Computed values

intermetallic Ta4Pd5Pt [Cmmm]
functional: DFT (PBEsol)
DOS near E_F (about ±0.2 eV): 0.645 states/eV per atom

NiAlGe (nickel aluminum germanide) [P4/nmm]
functional: SG4
DOS near E_F (about ±0.2 eV): 0.347 states/eV per atom

Nb3C [Cmcm]
functional: r2SCAN+D3(BJ)-ATM
DOS near E_F (about ±0.2 eV): 0.440 states/eV per atom

intermetallic Na2Rh [Fm-3m]
functional: optB88-vdW
DOS near E_F (about ±0.2 eV): 2.070 states/eV per atom
mean Fermi velocity ⟨v_F⟩: 1.179 10⁵ m/s
spin polarization around the Fermi energy: -70.63 %
C11: 31.21 GPa
C12: 20.15 GPa
C44: -0.50 GPa

K2SeO4 [I4/mmm], lattice parameters set to K2TeO4 values
functional: DFT-LDA
DOS near E_F (about ±0.2 eV): 0.340 states/eV per atom

intermetallic MgYAuGa [F-43m], uniaxial strain ∥ [110]: +2%, transverse dimensions constant
functional: DFT (PBEsol)
remark: doubtful
DOS near E_F (about ±0.2 eV): 0.343 states/eV per atom

TiZnBi [I4/mmm]
functional: DFT (PBEsol)
DOS near E_F (about ±0.2 eV): 0.650 states/eV per atom
G_VRH: 43.34 GPa
E_Hill: 109.1 GPa
C11: 118.5 GPa
C12: 56.42 GPa
C13: 49.31 GPa

hexagonal close-packed Pb
functional: r2SCAN meta-GGA
DOS near E_F (about ±0.2 eV): 0.529 states/eV per atom
mean Fermi velocity ⟨v_F⟩: 12.09 10⁵ m/s

La3Cu [P4/mmm]
functional: DFT-LDA
DOS near E_F (about ±0.2 eV): 1.469 states/eV per atom
mean Fermi velocity ⟨v_F⟩: 3.048 10⁵ m/s

Hf2S [P63/mmc]
functional: r2SCAN+SOC
DOS near E_F (about ±0.2 eV): 0.437 states/eV per atom

Ba3PtN [Pm-3m]
functional: HSE06 hybrid DFT
DOS near E_F (about ±0.2 eV): 0.421 states/eV per atom

Ba2SrGa2 [P-3m1]
functional: r2SCAN+D4
DOS near E_F (about ±0.2 eV): 0.649 states/eV per atom

Zr3SiSe [Cmcm], +2.4% equibiaxial strain in (001), other strain components zero
functional: vdW-DF3-opt1
DOS near E_F (about ±0.2 eV): 0.678 states/eV per atom
elastic strain energy: 17.23 meV atom⁻¹
mean biaxial stress (tension positive): 5.280 GPa

β-Sn, biaxial ε_∥ = +1.6%, (100) plane
functional: DFT-LDA
DOS near E_F (about ±0.2 eV): 0.448 states/eV per atom
mean Fermi velocity ⟨v_F⟩: 12.96 10⁵ m/s
elastic strain energy: 3.047 meV atom⁻¹
mean biaxial stress (tension positive): 1.065 GPa

MgNbIrNi [F-43m]
functional: DFT-LDA
DOS near E_F (about ±0.2 eV): 0.803 states/eV per atom
mean Fermi velocity ⟨v_F⟩: 3.334 10⁵ m/s

intermetallic Ga3Al5 [Cmmm]
functional: SCAN
DOS near E_F (about ±0.2 eV): 0.390 states/eV per atom